the first transition state in the aqueous cleavage of the Ga-N bond of Ga(OH)2(H2O)-NHGa(OH)2(H2O) (a cluster model of GaN) by HF (3 further explicit waters, etchant at 1 mol/L, a path on which the metal first binds the new group; at this point: Ga-F forms) was studied in ωB97M-V/SMD//B3LYP-D4, where its Ga-N Wiberg bond order (bond to the leaving group) equals 0.54, its intrinsic atomic orbital charge on the central Ga equals 1.34 e, its intrinsic atomic orbital charge on the leaving N equals -0.95 e and its Ga-F Wiberg bond order (forming bond) equals 0.16.